First-principles data

Formula  Symmetry  Case  Theory  Remark  Result
Dy3NiPd  C2/m  -  r²SCAN  4f moments left out  net magnetic moment μ 0.08 μ_B/atom
Hf2Ta2B2C3  P-6m2  -  r²SCAN  -  bulk modulus B_0 289 GPa
PdCd  P4/mmm  (101) surface  RPBE  on (101), next to Pd  activation barrier E_a for dissociating gaseous H2 on the surface, calculated with the RPBE functional 0.65 eV; E_TS for H2 dissociation in RPBE 0.65 eV
tetragonal Ca2O3Sr  I4/mmm  -  HSE06  -  calculated minimum direct band gap 5.09 eV; calculated E_g (with SOC) 5.01 eV
BiSc(BO3)2  R-3  -  r²SCAN  -  bulk modulus B_0 151 GPa
cubic C8Hf7Th  Fm-3m  (100) slab  LDA  -  γ_surf 1.70 J/m^2
trigonal Al4C4Hf  P-3m1  temperature: 300, bands: hse06, doping: 20  Boltzmann transport at a constant relaxation time (r2SCAN's bands fitted to HSE06's, with spin-orbit coupling)  -  thermopower at 300 K for hole doping of 10²⁰ cm⁻³ within the constant scattering time approximation 236 μV K⁻¹; transport effective mass of holes for p = 10²⁰ cm⁻³ at 300 K 1.46 m₀; p-type N_v*K* at 300 K and a carrier density of 10²⁰ cm⁻³ 2.7; maximum p-type power factor at 300 K (τ = 10 fs) 14.0 μW/(cm K²); best-axis power factor S²σ at optimal hole doping at 300 K for a relaxation time of 10 fs 15.9 μW/(cm K²); p-type PF_best/PF_worst at 300 K and the optimal doping for the best axis 1.6
hexagonal B6C4Hf3Ta2W2  P-6m2  -  r²SCAN  -  shear elastic modulus 218 GPa; modulus of elasticity in tension 526 GPa
orthorhombic LiOH·H2O  Ama2  -  r2SCAN+rVV10  -  shear elastic modulus 19 GPa; modulus of elasticity in tension 49 GPa
monoclinic Al2CuF15In2  P21/c  -  HSE06  -  calculated minimum direct band gap 3.69 eV; calculated E_g (with SOC) 3.66 eV
orthorhombic Ba3HN2O2P  Pnma  -  r²SCAN  -  heat of formation -1.84 eV/atom
tetragonal Ag2GeLi2O8SiZn2  P-4  -  HSE06  -  net magnetic moment μ 0.00 μ_B/atom
trigonal I2O15Zn8  P-31m  (0001) slab  r²SCAN  may be polar  γ_surf 1.69 J/m^2
orthorhombic GeHf  Pnma  (210) slab  the study of adsorption in HSE06 (starting from r2SCAN's structures)  -  E_ad of H using HSE06 -0.25 eV; E_ad of N using HSE06 -0.71 eV; difference in adsorption energies (H minus N) at the HSE06 level 0.46 eV
orthorhombic CaHf7S12  Cmcm  -  r²SCAN  -  heat of formation -1.84 eV/atom
tetragonal GeLi2PbTe4  I-42m  -  r2SCAN+rVV10  -  net magnetic moment μ 0.00 μ_B/atom